DFT results

harmonic transition-state theory on r²SCAN+rVV10//rev-vdW-DF2 gives the reaction AlH2(Cp)* → AlH2* + (Cp)* on Al-terminated θ-CuAl2(001) (remark: the same calculation in rev-vdW-DF2 missed its lab check on barriers) a lg(k_fwd/s⁻¹) at 200 °C of 8.0, a lg(k_fwd/s⁻¹) at 300 °C of 8.5, a lg(k_fwd/s⁻¹) at 400 °C of 8.9, a log10 of the backward rate constant in site⁻¹ s⁻¹ at 300 °C and unit coverages of 8.4 and a log10 of the reactive sticking coefficient at 300 °C of 0.0.